Calculated properties

When an O atom (bonded to C, and to Hf of the surface; O-C 1.28 Å, O-surface Hf 2.22 Å) of intact adsorbed Mo(CO)6 on hydroxylated monoclinic HfO2(-111), with 2.3 terminal OH and 2.3 bridging OH per nm² (coverage 0.76 per nm²) is calculated with PBEsol ΔSCF on r²SCAN+rVV10 geometries (remark: not checked against measurements; a bond of the surface opens), the core-level O 1s binding-energy shift (relative to O bonded to C in gaseous hexacarbonylmolybdenum) is -3.24 eV. We ran r²SCAN ΔSCF on r²SCAN+rVV10 geometries on an O atom (in Cl3HfOZn; bonded to Zn and Hf) of the adsorbed product of the step Zn-O-H* + HfCl4 → Zn-O-HfCl3* + HCl (earlier: ZnMe2 binds at O-H and loses Me as CH4, then H2O replaces the grafted group's Me with OH, releasing CH4) on (101)-oriented α-cristobalite SiO2 with a single-silanol surface concentration of 4.9 × 10¹⁴ cm⁻² (adsorbed at a surface density of 0.61 × 10¹⁴ per cm²) (remark: not checked against measurements; the product may have lower forms) and found that its core-level O 1s binding-energy shift (relative to O bonded to 2 H in gaseous H2O) is -3.42 eV, its initial-state part of the O 1s shift (relative to O bonded to 2 H in gaseous H2O) is 0.17 eV and its final-state (screening) part of the O 1s shift (relative to O bonded to 2 H in gaseous H2O) is -3.59 eV.